First-principles data

PBEsol, with independent particles gives TiPt<sub>4</sub>Zn<sub>2</sub>Al in P4/mmm (gap: HSE06) an absorber thickness for OD = 3 at λ = 193 nm of 58 nm, a 193 nm refractive index (RI) of the film of 1.51 and an Im(ñ) of the film at 193 nm of 1.89. HSEsol, of the electrons alone, at long wavelengths predicts that CsHgScSe3 in Cmcm has an optical birefringence of 0.546 and a refractive index of 2.453. r2SCAN predicts that KNaIn<sub>2</sub>O<sub>4</sub> in R-3m has a net spin moment of 0.0 μB/atom. r2SCAN gives MnCoGe<sub>2</sub> in P2<sub>1</sub> a shear modulus of elasticity of 72 GPa and an elastic modulus (E) of 179 GPa.